compound; symmetry; method; remark; electron band mass [m_e]
trigonal Sc2InY3Al6N12; P31m; AM05; -; 0.28
monoclinic LaY5Nb2O14; C2/m; DFT (PBE); doubtful; 1.89
monoclinic Li3GaIn2O6; C2/m; DFT (PBE); -; 0.33
monoclinic YScAl4N6; Cm; r2SCAN meta-GGA; -; 0.44